DFT results

At the RPBE on rescaled r2SCAN geometries level, an unsupported Ø 0.47 nm nanowire with [100] axial orientation, made of Al3Zr [I4/mmm, no. 139] (D023, Al3Zr per 4-atom repeat) (remark: functionals differ widely on its moments) shows a N(EF) of 0.925 states/(eV atom). According to PBEsol ΔSCF on r2SCAN+rVV10 geometries, a C atom (bonded to 3 H and Si; one of 2 alike) of intact adsorbed SiMe2Cl2 on bare Ir(111) (coverage 0.98 per nm²) (remark: its lab check passed, but had no case like this; at best metastable, as a reacted form is lower) has a C 1s core-level binding energy (CLBE, Fermi-level reference, aligned to one measured peak) of 283.88 eV. At the r2SCAN level, orthorhombic Pmc2₁ MgZnO2 with Sn at 2.6×10²¹ cm⁻³ on 12.5% of Zn sites (ordered alloy phase, periodic dopants in the neutral charge state, undoped r2SCAN lattice vectors, spin-orbit effects omitted) (remark: not checked against measurements; the host is distorted throughout the cell) shows a conduction band velocity normalized to the undoped band's at the level one electron per dopant would reach (corrected for the dopant array's band folding) of 0.77, an unfolded CB spectral weight at EF assuming 1 e⁻ per dopant of 74 %, a Sn-derived fraction of the conduction band (CB) at the nominal Fermi level for one electron per impurity of 10 % and a host CB weight on the substitution site before doping (at EF for one electron per dopant) of 3.9 %. At the DD-r2SCAN level, the nitrogen vacancy (VN) in zinc-blende BN (total magnetic moment 0 μB for q = +1 and 1 μB for q = 0) (remark: such values missed their lab check) shows a full width at half maximum of the emission band at 0 K for electron capture at charge +1 of 0.46 eV and a PL FWHM (0 K, hole capture, initial charge 0) of 0.78 eV. According to DD-PBE0 on r2SCAN geometries, one extra Ir atom in carbon-doped silicon oxide (SiCOH) with a 1:3 methyl-to-Si ratio (+1 charge state, average over supercells) (remark: not checked against measurements; the glass is a bond-switching model; a saddle is unconfirmed; a lower path may be missing; an electronic state is unsure) has a migration barrier over 10 Å from the lowest-energy site of 4.29 eV. According to LAK on r2SCAN geometries, a Ga atom (bonded to 4 O; 3.82 Å from the defect) (the higher in coupling of 2 such) at interstitial H (charge -1; as a hydroxyl; nearest metals Ga at 2.6 Å, Ga at 2.7 Å, In at 2.7 Å, In at 2.8 Å and In at 3.2 Å) in amorphous 3:1:1 indium-gallium-zinc oxide (remark: such values missed their lab check; a learned potential made the glass; metals trap two of the electrons, and in HSE06 such forms are almost never as stable as charge +1) has a ⁷¹Ga quadrupolar coupling constant C_Q of 7.7 MHz. At the r2SCAN level, an O vacancy with added 2 H near the interface of Al2SiO5 on GaN(0001) (0.8 Å into the amorphous Al2SiO5 from interface 1, the Ga face, (0001), of GaN against Al2SiO5) (remark: one site in one model; a lower structure may be missing; the passivant doesn't stay bonded at the defect; its depth differs with its charge; not checked against measurements) shows a binding energy (positive if bound) relative to 2 separate atoms of interstitial H 2.8 Å into the amorphous Al2SiO5 (Fermi level at the VBM of GaN) of -2.32 eV. According to r2SCAN with semicore states, an O atom (bonded to 2 Ga and 2 Zn at 1.87 to 2.20 Å) in amorphous In-Ga-Zn oxide (In:Ga:Zn = 1:4:1) (defect-free, quenched sample 4) (remark: such values missed their lab check; a learned potential made the glass) has a ¹⁷O quadrupole coupling C_Q (eQV_zz/h) of -3.97 MHz. At the ωB97M-V/SMD//B3LYP-D4 level, the second intermediate of the Si(NH2)3–NH2 cluster (modelling silicon nitride) during acid hydrolysis of its Si–N bond with H3O⁺ in water (4 further explicit waters, etchant at 1 mol/L, associative path; at this point: adduct) shows a Wiberg bond index of the Si–N bond to the leaving group of 0.82, an intrinsic atomic orbital partial charge on the central silicon atom of 1.73 e, a leaving N atom charge (IAO) of -1.04 e and a Wiberg index of the Si–O bond just formed of 0.53. At the HISS level, the vacancy–nitrogen complex (VO–NO) in monoclinic Ga2O3 (4-fold Ga-coordinated O site (mean distance 2.01 Å) and 3-fold Ga-coordinated O site (mean distance 1.87 Å), total magnetic moment 1 μB for q = +2 and 0 μB for q = +1, metastable configuration for q = +1) (remark: the host also self-traps holes; such values missed their lab check) shows an Eem for hole capture at q = +1 (vertical, if radiative) of 1.80 eV and a vertical hole photoionization energy of the defect in charge state +2 of 4.20 eV. At the PBE0-D3(BJ)/SMD//B3LYP-D4 with 12 explicit outer waters level, the substitution step from [MoO2(C2O4)(OH)(H2O)]⁻ to [MoO2(C2H2O4)(C2O4)(OH)]⁻ in water (C2H2O4 consumed, H2O released) (ligand, in any protonation state: oxalate) (remark: not checked against measurements, and ωB97M-V/SMD's mean absolute error on binding constants is 2.5 log units) shows a log K at 25 °C of -1.7. According to RPBE//rev-vdW-DF2, the reaction CH3NH2* → CH3* + NH2* on Al-terminated Ni2Al3(10-11) has a forward barrier Ea,fwd, referenced to the adsorbed reactant of 1.61 eV and an Ea,app (from the gas-phase reactant) of 0.80 eV. At the RPBE on rescaled rev-vdW-DF2 geometries level, one Ga atom replacing an Si atom in the topmost plane of the tetragonal MoSi2(110) surface terminated by both Mo and Si (remark: the same calculation in rev-vdW-DF2 missed its lab check on pure metals) shows a ΔE_sub (Ga from GaH3(g) − 3/2 H2(g), Si to Si(s)) of -1.08 eV and a solute segregation energy (zero at the corresponding site 4.5 Å deep, negative where this site is more stable) of -0.60 eV. At the ωB97X-D3(BJ) level, gaseous Fe(CO)3(PF3) (name: tricarbonyl(trifluorophosphine)iron) (remark: a ground state's spin is unsure) shows a vibrational zero-point energy of 0.955 eV. According to rev-vdW-DF2, SiH3Cl/RhSi(011) (MnP-type, b < a < c setting, Si-terminated) with 15.2 F/nm² preadsorbed (cell cross-section 1.58 nm^2) (remark: this method missed its lab check on clean surfaces; the surface itself rearranges; the layer rearranges into a lower form than its reference; an adsorbed state may be short-lived; the layer has a lower arrangement that the search missed; may include a further rebuilding of the surface; the layer is metastable) has a binding energy to the surface (negative if bound) of -0.26 eV. At the HSE06 level, an arsenic-on-oxygen substitution (AsO) in wurtzite BeO [P63mc, no. 186] (charge state q = 0, spin S = 1/2) (remark: its small supercell probably lowers the symmetry; from a small supercell, whose images affect the defect strongly) shows a 4th shortest As–Be interatomic distance of 2.05 Å and an As–Be stretching force constant for the 4th nearest Be atom of 7.8 eV/Å². According to LAK on r2SCAN geometries, an O atom (bonded to 3 In and 1 Zn; 3.27 Å from the defect) at interstitial H (charge -1; as a hydroxyl; nearest metals In at 2.3 Å, Zn at 2.5 Å, In at 2.5 Å, In at 2.7 Å and Zn at 3.0 Å) in amorphous 5:1:3 indium-gallium-zinc oxide (remark: such values missed their lab check; a learned potential made the glass; metals trap two of the electrons, and in HSE06 such forms are almost never as stable as charge +1; includes a lasting rearrangement of the glass) has a ¹⁷O quadrupole coupling C_Q (eQV_zz/h) of -0.65 MHz. According to PBEsol on HSE06 geometries, the hafnium–calcium complex (HfAl–CaAl) in wurtzite AlN (charge -1, spin 1/2, about C1 symmetry, nucleus: Al with 4 N at 1.87 to 1.90 Å, 5.33 Å from the atom with the most spin) has a ²⁷Al CQ of 2.06 MHz and a Voronoi atomic spin population ρ of 0.010 electrons. According to r2SCAN, NbN [Fm-3m, no. 225] (under uniaxial compression along [100], all other stress components relaxed) (remark: in r2SCAN the structure is unstable, or nearly so, even before it's strained) has a lateral strain normal to both the load axis and [010] at 0.8% axial compression of 0.1 %, a lateral strain normal to both the load axis and [010] at 2% axial compression of 0.4 %, a lateral strain normal to both the load axis and [010] at 4% axial compression of 0.8 %, a lateral strain normal to both the load axis and [010] at 6% axial compression of 1.2 %, a lateral strain normal to both the load axis and [010] at 8% axial compression of 1.8 % and a lateral strain normal to both the load axis and [010] at 10% axial compression of 2.4 %. According to r2SCAN ΔSCF on HSE06 geometries, a Si atom (bonded to 1 F at 1.57 Å and 3 O at 1.60 to 1.61 Å; bonded to the added F; 5.6 Å into the amorphous SiO2 from the other interface) at an O vacancy with added F (charge +1; 5.7 Å into the amorphous SiO2 from the interface) in a stack of a-SiO2/a-InGaZnO4 stack (remark: atoms' shifts narrowly missed their lab check; one small model of the interface; the frozen core made Si's shifts 12% too large in test molecules) has an EB − ⟨EB⟩ for Si 2p (average taken inside the amorphous SiO2 without the defect) of 0.38 eV. According to RPBE + defect scattering theory, Cl on Si's site near Si on Ti's site in Ti5Si3 [P63/mcm, no. 193] (one Ti(4d) atom replaced) (remark: not checked against measurements; only the initial slope, as a whole at.% may add far less; probably only metastable against splitting into two defects) has an isotropic average of the dilute-limit defect resistivity per at.% of 96.2 μΩ cm per at.%. At the LAK on r2SCAN geometries level, a Zn atom (bonded to 4 O; 3.79 Å from the defect) at an O vacancy with one H 4.2 Å away (charge -1; as H on metal; the missing O was bonded to 2 In and 2 Ga; the metals nearest to the vacant site are In at 1.6 Å, Zn at 1.8 Å, Ga at 1.9 Å, Ga at 3.1 Å and Ga at 3.6 Å) in amorphous In-Ga-Zn oxide (In:Ga:Zn = 2:3:1) (remark: such values missed their lab check; a learned potential made the glass; it may ionize in a larger cell; metals trap two of the electrons, and in HSE06 such forms are almost never as stable as charge +1; the sign means little, as η is near 1) shows a ⁶⁷Zn C_Q of -13.5 MHz. At the r2SCAN on r2SCAN+rVV10 geometries level, intact adsorbed SiH2(NHtBu)2 on adsorbate-free Mo(110) (surface coverage 0.65 nm⁻²) (remark: at best metastable, as a reacted form is lower) shows a work function after adsorption of 3.42 eV. At the r2SCAN ΔSCF on HSE06 geometries level, a Si atom (bonded to 4 N at 1.72 to 1.94 Å; 0.0 Å from the defect's centre; 0.6 Å into the amorphous Si3N4 from the interface at the N face (000-1) of GaN) at a Si dangling bond (backed by three N) (charge +1; 0.6 Å into the amorphous Si3N4 from the interface at the N face (000-1) of GaN) in a stack of Si3N4/GaN structure with polar interfaces (remark: atoms' shifts narrowly missed their lab check; one small model of the interface; the frozen core made Si's shifts 12% too large in test molecules) shows a Si 2p core-level shift (CLS) referenced to the same atom in the defect-free cell of 0.97 eV.